1. CuPt-ordered InGaP2 [R3m], (11-20) surface plane, 8.1 Å thick film: GGA-PBE ionization potential (IP) 5.3 eV
2. alpha-Bi2Se3, free-standing 2D crystal, 2-layer stack: HSE06@PBE ionization potential (IP) 5.8 eV
3. LiNbO3-type LiTaO3, (11-20) surface plane, 10.4 Å thick film: GGA-PBE ionization potential (IP) 6.6 eV
4. phenacite-type Ge3N4, (0001) surface plane, 6.2 Å thick film: GGA-PBEsol ionization potential (IP) 6.3 eV